DFT results

compound  symmetry  functional  atomic volume [Å^3/atom]
MgBe3TiB3P3O18  P31c  HSE06  10.5